Computed values

| Compound | Space group | System | Theory | Surface energy γ [J/m²] |
|---|---|---|---|---|
| BiS2 | C2/m | (311) surface, ending in S over S and Bi | r²SCAN+rVV10 | 0.35 |